DFT results

compound	system	theory	remark	adsorption energy (negative if bound) [eV]
Ru(dmbd)(CO)3 adsorbed on Ru(0001) precovered with 7.5 NH per nm²	1.59 nm² cell, dmbd: 2,3-dimethylbutadiene	r2SCAN+rVV10//rev-vdW-DF2	the same calculation in rev-vdW-DF2 missed its lab check on clean surfaces	-3.65
GaCl$_{3}$ bound to hydroxylated α-Al$_{2}$O$_{3}$(0001), areal density of bridging OH 15.3/nm²	coverage 0.73 per nm², intact	RPBE-D3//r2SCAN+rVV10	not checked against measurements; counts from the monomer, though the vapour can be largely dimers	-1.89
EtI adsorbed on Si(100)-(2×1), with one H on each dimer atom	coverage 0.85 per nm², intact	ωB97M-V//r2SCAN+rVV10	not checked against measurements	-0.39
HF/β-Si$_{3}$N$_{4}$(0001) with 6.0 nm⁻² Si–H and 6.0 nm⁻² NH	coverage 0.67 per nm², intact	ωB97M-V//r2SCAN+rVV10	not checked against measurements	-0.42